When Gd3CuO6 (space group P-1) (element: Cu) is calculated with harmonic phonons (r2SCAN+U, with PBEsol's Born charges), the RMS displacement of Cu along one axis at 0 K (r2SCAN+U) is 0.0363 Å, the RMS displacement of Cu along one axis at 298 K (r2SCAN+U) is 0.065 Å and the lowest vibrational frequency across q = 0 optical modes and modes at cell-doubling wavevectors, calculated with r2SCAN+U is 45 cm-1.